Computed values

[AM05] ordered In0.125Ga0.25Al0.625N (space group Pmm2), point defect Va_Al[0] (site 4 of 4), 32-atom host supercell, chemical potentials taken from the elemental phases (remark: doubtful: it includes the strain energy of another functional's geometry): formation energy = 7.25 eV
[HSE06] beta-HCoO2, point defect Va_O[0], 64-atom host supercell, chemical potentials taken from the elemental phases (remark: doubtful: it includes the strain energy of another functional's geometry): formation energy = 3.37 eV
[MACE-MPA-0 (machine-learned potential)] WPtAl (space group I-4m2), point defect Va_W[0] (next to 6 Al, 4 Pt and 2 W), 24-atom host supercell, chemical potentials taken from the elemental phases: formation energy = 0.78 eV
[LDA] ordered In0.25Ga0.25Al0.5P (space group P2221), point defect P_In[0], 32-atom host supercell, chemical potentials taken from the elemental phases: formation energy = 2.12 eV
[SevenNet-0+D3(BJ) (machine-learned potential)] La2SnI2 (space group P-3m1), neutral Ar interstitial, 35-atom cell, from the pure elements (remark: doubtful: it relaxed to a cell whose proportions differ from the given one's by over 8%): formation energy = 0.17 eV
[HSE06] Ca2LaFeO6 (space group R-3), point defect La_Ca[0], 40-atom host supercell, chemical potentials taken from the elemental phases (remark: not the ground state; doubtful: it includes the strain energy of another functional's geometry): formation energy = -2.08 eV
[LDA] ordered SnS1.25Te0.75 (space group Pm), point defect S_Te[0] (site 2 of 3), 24-atom host supercell, chemical potentials taken from the elemental phases (remark: doubtful: it includes the strain energy of another functional's geometry): formation energy = -0.59 eV
[SevenNet-0 (machine-learned potential)] Sc4IrPt2Zn (space group R-3m), neutral Pt-on-Ir antisite, 32-atom cell, from the pure elements: formation energy = -0.42 eV
[SevenNet-l3i5 (machine-learned potential)] ordered Hf2.5Ti2.5Ge3 (space group Amm2), point defect Va_Ge[0] (site 3 of 4), 32-atom host supercell, chemical potentials taken from the elemental phases: formation energy = 3.00 eV
[HSE06] Sc5Rh6Ga (space group Immm), point defect Va_Sc[0] (site 2 of 3), 24-atom host supercell, chemical potentials taken from the elemental phases (remark: doubtful: it includes the strain energy of another functional's geometry): formation energy = 3.83 eV
[r²SCAN+D3(BJ)] ordered Mg0.25Cd0.5Hg0.25Te (space group I-42m), point defect Hg_Mg[0], 40-atom host supercell, chemical potentials taken from the elemental phases: formation energy = 1.72 eV
[r²SCAN-L] Ge2BiSb3Te8 (space group Cm), point defect Va_Te[0] (site 7 of 8), 42-atom host supercell, chemical potentials taken from the elemental phases (remark: doubtful: it includes the strain energy of another functional's geometry): formation energy = 1.25 eV
[HSE06] Sc2FeAu (space group P4/mmm), point defect Va_Fe[0], 32-atom host supercell, chemical potentials taken from the elemental phases (remark: doubtful: it includes the strain energy of another functional's geometry): formation energy = 0.19 eV
[r²SCAN+rVV10] MnIr2Co (space group P4/mmm), neutral N interstitial, 32-atom cell, from the pure elements (remark: doubtful): formation energy = 0.17 eV
[PBEsol] ScCo4Zn (space group F-43m), point defect Va_Zn[0], 24-atom host supercell, chemical potentials taken from the elemental phases: formation energy = 2.45 eV
[PET-OMat-S (machine-learned potential)] CaNi8 (space group I4/mmm), point defect Va_Ni[0] (next to 1 Ca and 11 Ni), 27-atom cell, Ca-rich growth conditions: formation energy = 0.95 eV